Calculated properties

crystal	case	method	remark	result
amorphous In-Ga-Zn oxide (In:Ga:Zn = 1:4:1)	O atom (neighbours Ga at 1.91 Å (which has 3 O), In at 2.10 Å (5 O), In at 2.14 Å (6 O); 2.6 Å from the defect) at an O vacancy with one H 2.2 Å away (charge 0; as H on metal; the missing O was bonded to 3 Ga; the metals nearest to the vacant site are Ga at 1.6 Å, Ga at 1.7 Å, Ga at 2.4 Å, Ga at 3.7 Å and Ga at 3.7 Å)	HSE06 on r2SCAN geometries	a learned potential made the glass; this form is never the stable one in HSE06	integrated s spin density within the atom's PAW sphere 0.000 electrons; p component of the local spin magnetization in the PAW sphere 0.016 electrons
amorphous InGaZnO4	Ga atom (neighbours O at 1.83, 1.83 and 1.87 Å; nearest metal Zn at 2.91 Å; 2.07 Å from the defect) at an O vacancy holding one H (charge 0; as H on metal; the missing O was bonded to 1 Ga and 3 Zn; nearest metals Zn at 1.7 Å, Zn at 1.9 Å, Ga at 2.1 Å, Zn at 2.2 Å and In at 3.4 Å)	r2SCAN	a learned potential made the glass; it may ionize in a larger cell; this form is never the stable one in HSE06	integrated s spin density within the atom's PAW sphere 0.026 electrons; p component of the local spin magnetization in the PAW sphere 0.041 electrons; d component of the site-projected spin magnetisation (PAW sphere) 0.011 electrons
amorphous In-Ga-Zn-O (In:Ga:Zn = 2:1:3)	In atom (neighbours O at 2.20, 2.20, 2.24, 2.28 and 2.37 Å; nearest metal Zn at 2.99 Å; 2.13 Å from the defect) with the most spin in its sphere at an O vacancy with one H 2.9 Å away (charge 0; as H on metal; the missing O was bonded to 3 In; the metals nearest to the vacant site are In at 2.1 Å, In at 2.5 Å, In at 2.6 Å, Ga at 2.7 Å and Ga at 3.1 Å)	r2SCAN	a learned potential made the glass; the structure isn't a minimum in HSE06; it may ionize in a larger cell; this form is never the stable one in HSE06	integrated s spin density within the atom's PAW sphere 0.146 electrons; p component of the local spin magnetization in the PAW sphere 0.067 electrons; d component of the site-projected spin magnetisation (PAW sphere) 0.002 electrons
amorphous In-Ga oxide (In:Ga = 1:5)	Ga atom (neighbours O at 1.86, 1.91, 2.02 and 2.07 Å; nearest metal Ga at 2.82 Å; 1.81 Å from the defect) with the most spin in its sphere at an O vacancy with one H 3.3 Å away (charge 0; as H on metal; the missing O was bonded to 3 Ga; the metals nearest to the vacant site are Ga at 1.4 Å, Ga at 1.8 Å, Ga at 2.2 Å, Ga at 3.2 Å and Ga at 3.6 Å)	LAK on r2SCAN geometries	a learned potential made the glass; this form is never the stable one in HSE06	integrated s spin density within the atom's PAW sphere 0.094 electrons; p component of the local spin magnetization in the PAW sphere 0.095 electrons; d component of the site-projected spin magnetisation (PAW sphere) 0.012 electrons
non-crystalline Ga$_2$O$_3$	Ga atom (neighbours O at 1.88, 1.93 and 1.94 Å; H at 1.54 Å; nearest metal Ga at 2.76 Å; 1.54 Å from the defect) at an O vacancy holding one H (charge 0; as H on metal; the missing O was bonded to 3 Ga; nearest metals Ga at 1.6 Å, Ga at 1.8 Å, Ga at 2.3 Å, Ga at 3.3 Å and Ga at 3.7 Å)	LAK on r2SCAN geometries	a learned potential made the glass; this form is never the stable one in HSE06	integrated s spin density within the atom's PAW sphere -0.006 electrons; p component of the local spin magnetization in the PAW sphere 0.019 electrons; d component of the site-projected spin magnetisation (PAW sphere) 0.012 electrons
non-crystalline In$_2$O$_3$	In atom (neighbours O at 2.05, 2.08, 2.12 and 2.33 Å; nearest metal In at 3.26 Å; 2.1 Å from the defect) with the most spin in its sphere at an O vacancy with one H 3.3 Å away (charge 0; as H on metal; the missing O was bonded to 3 In; the metals nearest to the vacant site are In at 1.6 Å, In at 2.1 Å, In at 2.4 Å, In at 3.1 Å and In at 3.8 Å)	r2SCAN	a learned potential made the glass; this form is never the stable one in HSE06	integrated s spin density within the atom's PAW sphere 0.054 electrons; p component of the local spin magnetization in the PAW sphere 0.057 electrons; d component of the site-projected spin magnetisation (PAW sphere) 0.008 electrons
amorphous In-Ga-Zn-O (In:Ga:Zn = 1:1:4)	H atom (neighbours Zn at 1.64 Å (which has 3 O), Zn at 1.73 Å (4 O); nearest O at 2.68 and 2.73 Å) at an O vacancy with one H 2.2 Å away (charge 0; as H on metal; the missing O was bonded to 4 Zn; the metals nearest to the vacant site are Zn at 1.5 Å, Zn at 2.3 Å, Zn at 2.9 Å, Zn at 3.1 Å and Zn at 3.2 Å)	r2SCAN	a learned potential made the glass; it may ionize in a larger cell; this form is never the stable one in HSE06	integrated s spin density within the atom's PAW sphere 0.006 electrons
amorphous In-Zn mixed oxide with a molar In-to-Zn ratio of 1:5	O atom (neighbours Zn at 1.98 Å (which has 4 O), Zn at 2.02 Å (4 O), Zn at 2.02 Å (4 O), In at 2.13 Å (4 O); 4.78 Å from the defect) at an O vacancy holding one H (charge 0; as H on metal; the missing O was bonded to 1 In and 3 Zn; nearest metals Zn at 1.9 Å, Zn at 2.2 Å, Zn at 2.2 Å, In at 2.7 Å and Zn at 3.1 Å)	LAK on r2SCAN geometries	a learned potential made the glass; it may ionize in a larger cell; this form is never the stable one in HSE06	integrated s spin density within the atom's PAW sphere 0.004 electrons; p component of the local spin magnetization in the PAW sphere 0.048 electrons
amorphous In-Ga-Zn-O (In:Ga:Zn = 3:1:2)	In atom (neighbours O at 2.06, 2.10, 2.13, 2.13 and 2.17 Å; nearest metal Zn at 2.87 Å; 6.23 Å from the defect) at an O vacancy holding one H (charge 0; as H on metal; the missing O was bonded to 2 In and 1 Ga; nearest metals Ga at 1.8 Å, In at 2.4 Å, In at 2.5 Å, Ga at 3.1 Å and Zn at 3.2 Å)	LAK on r2SCAN geometries	a learned potential made the glass; it may ionize in a larger cell; this form is never the stable one in HSE06	integrated s spin density within the atom's PAW sphere 0.003 electrons; p component of the local spin magnetization in the PAW sphere 0.001 electrons; d component of the site-projected spin magnetisation (PAW sphere) 0.001 electrons
amorphous In-Ga oxide (In:Ga = 2:1)	In atom (neighbours O at 2.06, 2.25, 2.27, 2.43 and 2.48 Å; H at 2.16 Å; nearest metal Ga at 2.99 Å; 1.9 Å from the defect) with the most spin in its sphere at an O vacancy with one H 2.7 Å away (charge 0; as H on metal; the missing O was bonded to 2 In and 2 Ga; the metals nearest to the vacant site are In at 1.9 Å, Ga at 2.1 Å, In at 2.2 Å, Ga at 2.5 Å and Ga at 3.6 Å)	LAK on r2SCAN geometries	a learned potential made the glass; this form is never the stable one in HSE06	integrated s spin density within the atom's PAW sphere 0.106 electrons; p component of the local spin magnetization in the PAW sphere 0.066 electrons; d component of the site-projected spin magnetisation (PAW sphere) 0.004 electrons
amorphous In-Ga-Zn oxide (In:Ga:Zn = 1:2:1)	H atom (neighbours Zn at 1.68 Å (which has 4 O), In at 2.02 Å (4 O); nearest O at 2.69 and 2.78 Å) at an O vacancy holding one H (charge 0; as H on metal; the missing O was bonded to 1 In, 1 Ga and 1 Zn; nearest metals Ga at 1.8 Å, Zn at 2.2 Å, In at 2.5 Å, Zn at 3.2 Å and Ga at 3.2 Å)	HSE06 on r2SCAN geometries	a learned potential made the glass; this form is never the stable one in HSE06	integrated s spin density within the atom's PAW sphere 0.009 electrons
amorphous In-Ga-Zn-O (In:Ga:Zn = 1:3:6)	Ga atom (neighbours O at 1.80, 1.86 and 1.87 Å; nearest metal Zn at 2.62 Å; 2.28 Å from the defect) with the most spin in its sphere at an O vacancy holding one H (charge 0; as H on metal; the missing O was bonded to 2 Ga and 2 Zn; nearest metals Zn at 2.0 Å, Zn at 2.1 Å, Ga at 2.1 Å, Ga at 2.3 Å and Zn at 3.1 Å)	HSE06 on r2SCAN geometries	a learned potential made the glass; this form is never the stable one in HSE06	integrated s spin density within the atom's PAW sphere 0.078 electrons; p component of the local spin magnetization in the PAW sphere 0.110 electrons; d component of the site-projected spin magnetisation (PAW sphere) 0.014 electrons
amorphous In-Ga-Zn-O (In:Ga:Zn = 2:3:1)	H atom (neighbours Ga at 1.62 Å (which has 3 O), In at 2.17 Å (5 O); nearest O at 2.66 and 2.78 Å) at an O vacancy holding one H (charge 0; as H on metal; the missing O was bonded to 1 In, 2 Ga and 1 Zn; nearest metals Ga at 1.8 Å, Ga at 2.2 Å, In at 2.4 Å, Zn at 2.9 Å and Ga at 3.6 Å)	LAK on r2SCAN geometries	a learned potential made the glass; it may ionize in a larger cell; this form is never the stable one in HSE06	integrated s spin density within the atom's PAW sphere 0.001 electrons